DFT results

Crystal; Case; Method; Remark; Result
amorphous Al₂O₃ with 7.2 OH/nm²; "reaction AcOH → OAc* + H* (by O-H scission; AcOH = acetic acid), 1.11 nm² of surface per supercell"; rev-vdW-DF2//r2SCAN+rVV10; "r2SCAN+rVV10 missed its lab check on barriers; one patch of a glass that a learned potential made; the slab has a lower form"; energy of the transition state with respect to the separated reactants -1.02 eV
clean copper (111) surface; "reaction Ru(tmm)(CO)3 → Ru(tmm)(CO)2* + CO* (Ru(tmm)(CO)3 = tricarbonyl(trimethylenemethane)ruthenium) at a full inhibitor layer of 1-hexyne (bound by BuCCH → C6H9* + ½ H2; 6.1 per nm²), less one molecule per cell,, 1.48 nm² of surface per supercell"; rev-vdW-DF2//r2SCAN+rVV10; "not checked against measurements; the inhibitors move aside, over an unknown barrier; the top may be a constrained point on the way into the layer"; "energy of the transition state with respect to the separated reactants 1.70 eV; increase in TS energy caused by the inhibitor, relative to the uninhibited surface, each at its best site 1.77 eV"
bare C54-phase TiSi₂(001); "reaction [C4H9S]* + Ru(tmm)(CO)3 → [C4H9S]Ru(tmm)(CO)2* + CO (Ru(tmm)(CO)3 = tricarbonyl(trimethylenemethane)ruthenium) at a full inhibitor layer of butanethiol (bound by BuSH → C4H9S* + H*; 5.1 per nm²), less one molecule per cell,, 1.57 nm² of surface per supercell"; r2SCAN+rVV10; "not checked against measurements; a higher saddle may lie on the way; an unconfirmed saddle; the slab has a lower form"; "energy of the transition state with respect to the separated reactants 1.40 eV; barrier height measured from the adsorbed state 1.88 eV"
clean ruthenium (0001) surface; "reaction RuCpEt(CO)2 → Ru(C5H5)Et(CO)* + CO* (RuCpEt(CO)2 = dicarbonyl(cyclopentadienyl)(ethyl)ruthenium) at a full inhibitor layer of aniline (bound by aniline → C6H6N* + ½ H2; 1.9 per nm²), less one molecule per cell,, 1.57 nm² of surface per supercell"; optB88-vdW//r2SCAN+rVV10; not checked against measurements; "energy of the transition state with respect to the separated reactants -2.52 eV; barrier height measured from the adsorbed state 0.14 eV; increase in TS energy caused by the inhibitor, relative to the uninhibited surface, each at its best site 0.04 eV; reaction energy from the separated reactants to the adsorbed products -3.05 eV"